DFT results

With DFT (PBEsol), we obtain for orthorhombic BiTaK2O6 in Amm2, #38 a density of states within about 0.2 eV of the Fermi energy of 0.268 states/eV per atom, a polycrystalline shear modulus in the Voigt-Reuss-Hill approximation of 78.61 GPa, a Young's modulus (Voigt–Reuss–Hill average) of 191.0 GPa, a ν_VRH of 0.215, a polycrystalline longitudinal elastic wave velocity vl of 5.630 km/s and a polycrystalline shear wave velocity of 3.392 km/s.

Calculations on Mg2PdZn in P4/mmm with DFT (PBE) yield a density of states within about 0.2 eV of the Fermi energy of 0.295 states/eV per atom.

Calculations on trigonal ReWSe3Te in P3m1, #156 with DFT (PBEsol) yield a density of states within about 0.2 eV of the Fermi energy of 0.565 states/eV per atom.

With DFT (LDA), we obtain for Sr2N in R-3m (on the lattice of Ba2N) a density of states within about 0.2 eV of the Fermi energy of 0.312 states/eV per atom and a Fermi velocity averaged over the Fermi surface of 4.869 10⁵ m/s.

Calculations on Re3B in Cmcm (at 6 GPa) with DFT (PBEsol) yield a density of states within about 0.2 eV of the Fermi energy of 0.547 states/eV per atom.

With DFT (r2SCAN), we obtain for cubic diruthenium phosphide in Fm-3m, #225 a density of states within about 0.2 eV of the Fermi energy of 1.216 states/eV per atom and a Fermi velocity averaged over the Fermi surface of 4.968 10⁵ m/s.

Calculations on trigonal InPN2 in P3m1, #156 with DFT (r2SCAN) yield a density of states within about 0.2 eV of the Fermi energy of 0.208 states/eV per atom and a Fermi velocity averaged over the Fermi surface of 5.204 10⁵ m/s.

With DFT (r2SCAN), we obtain for tetragonal NbRuSr2O6 in P4/mmm, #123 a density of states within about 0.2 eV of the Fermi energy of 0.191 states/eV per atom and a maximum spin magnetic moment on a single atom of 0.934 μB.

Calculations on monoclinic AlBP2 in C2/m, #12 (under an applied pressure of 8 GPa) with DFT (PBEsol) yield a density of states within about 0.2 eV of the Fermi energy of 0.228 states/eV per atom.

With r2SCAN+rVV10, we obtain for hexagonal ScB3N4 in P-6m2, #187 a density of states within about 0.2 eV of the Fermi energy of 0.125 states/eV per atom.

With DFT (PBEsol), we obtain for hexagonal InVScC in P-6m2, #187 a density of states within about 0.2 eV of the Fermi energy of 0.494 states/eV per atom.

With DFT (PBEsol), we obtain for cubic SnNiCuIn in F-43m, #216 a density of states within about 0.2 eV of the Fermi energy of 0.501 states/eV per atom and a Fermi velocity averaged over the Fermi surface of 7.146 10⁵ m/s.

Calculations on monoclinic ordered Sn0.5Ge0.3Si0.2 in Cm, #8 with PBE+D3(BJ) (remark: doubtful) yield a density of states within about 0.2 eV of the Fermi energy of 0.065 states/eV per atom.

Calculations on rhombohedral FeNi in R-3m, #166 with r2SCAN+rVV10 yield a density of states within about 0.2 eV of the Fermi energy of 0.913 states/eV per atom, a Fermi velocity averaged over the Fermi surface of 3.600 10⁵ m/s, a spin polarization near EF of -71.19 % and a maximum spin magnetic moment on a single atom of 2.868 μB. Measurements on Fe0.5Ni0.5 (alloy, Fm-3m) find an ordered moment of 2.6 μB (for Fe, neutron diffraction and magnetometry).

With rVV10, we obtain for orthorhombic Si4CGe3 in Amm2, #38 (+1.6% [010] uniaxial strain) (remark: doubtful) a density of states within about 0.2 eV of the Fermi energy of 0.126 states/eV per atom.

Calculations on a sheet of ReWS2Se2 with DFT (LDA) yield a density of states within about 0.2 eV of the Fermi energy of 0.452 states/eV per atom.

Calculations on rhombohedral Ga5PAs2Sb2 in R3m, #160 (under an applied pressure of 1.5 GPa) with DFT (PBEsol) (remark: doubtful) yield a density of states within about 0.2 eV of the Fermi energy of 0.033 states/eV per atom.

Calculations on rhombohedral NbZrCSi in R3m, #160 with SCAN yield a density of states within about 0.2 eV of the Fermi energy of 0.634 states/eV per atom and a Fermi velocity averaged over the Fermi surface of 3.865 10⁵ m/s.

With DFT (PBE), we obtain for rock salt indium(II) telluride (under an applied pressure of 2 GPa) a density of states within about 0.2 eV of the Fermi energy of 0.473 states/eV per atom.

With DFT (PBEsol), we obtain for orthorhombic ordered Ti0.5Zr0.5 in Pmmn, #59 a density of states within about 0.2 eV of the Fermi energy of 1.136 states/eV per atom.

Calculations on rock salt tin monoarsenide with DFT (PBEsol) yield a density of states within about 0.2 eV of the Fermi energy of 0.318 states/eV per atom, a Fermi velocity averaged over the Fermi surface of 14.88 10⁵ m/s, an isotropically averaged Drude plasma energy of 8.940 eV and a directionally averaged resistivity–mean free path product of 9.231 10⁻¹⁶ Ω m².

Calculations on orthorhombic Ni2Pd in Immm, #71 ((010) in-plane biaxial strain of -1%) with DFT (PBEsol) yield a density of states within about 0.2 eV of the Fermi energy of 1.616 states/eV per atom, a spin polarization near EF of -79.99 %, a maximum spin magnetic moment on a single atom of 0.704 μB, an energy difference ΔE with respect to the unstrained lattice of 1.529 meV per atom and an avg. in-plane stress (+ = tension) of -2.148 GPa.

With vdW-DF-cx, we obtain for hexagonal TaMoSe4 in P-6m2, #187 a density of states within about 0.2 eV of the Fermi energy of 0.439 states/eV per atom.

Calculations on rhombohedral HfFe2BaO6 in R32, #155 with DFT (PBEsol) yield a density of states within about 0.2 eV of the Fermi energy of 0.434 states/eV per atom and a maximum spin magnetic moment on a single atom of 2.646 μB.

With DFT (PBEsol), we obtain for hexagonal molybdenum monophosphide ((0001) in-plane biaxial strain of +2%) a density of states within about 0.2 eV of the Fermi energy of 0.440 states/eV per atom, a Fermi velocity averaged over the Fermi surface of 5.676 10⁵ m/s, an energy difference ΔE with respect to the unstrained lattice of 13.11 meV per atom and an avg. in-plane stress (+ = tension) of 7.428 GPa.

Calculations on monoclinic V2TiZrN4 in P2/m, #10 ((001) in-plane biaxial strain of +1.2%) with DFT (PBE) (remark: doubtful) yield a density of states within about 0.2 eV of the Fermi energy of 0.566 states/eV per atom, an energy difference ΔE with respect to the unstrained lattice of 4.061 meV per atom and an avg. in-plane stress (+ = tension) of 5.763 GPa.

Calculations on NaCd in Pmmn (+1.2% uniaxial strain along [100]) with WC yield a density of states within about 0.2 eV of the Fermi energy of 0.396 states/eV per atom, an energy difference ΔE with respect to the unstrained lattice of 0.480 meV per atom and a σ (uniaxial, tension positive) of 0.436 GPa.

Calculations on trigonal RuVHfN3 in P3m1, #156 (under an applied pressure of 4.5 GPa) with DFT (PBE) (remark: doubtful: the cell's symmetry or starting geometry may have kept it from a lower structure) yield a density of states within about 0.2 eV of the Fermi energy of 0.514 states/eV per atom.

Calculations on cubic In2RhLi in Fm-3m, #225 with DFT (PBEsol) yield a density of states within about 0.2 eV of the Fermi energy of 0.368 states/eV per atom, a Fermi velocity averaged over the Fermi surface of 9.023 10⁵ m/s, a polycrystalline shear modulus in the Voigt-Reuss-Hill approximation of 42.38 GPa, a Young's modulus (Voigt–Reuss–Hill average) of 112.1 GPa, an elastic stiffness coefficient c11 of 130.2 GPa and an elastic stiffness coefficient c12 of 92.71 GPa.

With revPBE, we obtain for B2 MgLa a density of states within about 0.2 eV of the Fermi energy of 1.021 states/eV per atom and a Fermi velocity averaged over the Fermi surface of 3.502 10⁵ m/s.

Calculations on WMoN2 in P63/mmc with optB88-vdW yield a density of states within about 0.2 eV of the Fermi energy of 0.368 states/eV per atom.

With PBE+SOC, we obtain for cubic cadmium monoxide in Fm-3m, #225 (under an applied pressure of 8 GPa) a density of states within about 0.2 eV of the Fermi energy of 0.034 states/eV per atom.